Formula  Case  Theory  Bader charge of the reacting Zn atom at the transition state [e]  Bader charge of the reacting H atom at the transition state [e]
pristine wurtzite ZnO(101̄0)  reaction MeOH → OMe* + H* (dissociative adsorption), 1.34 nm² cell  r2SCAN+rVV10  1.31  0.62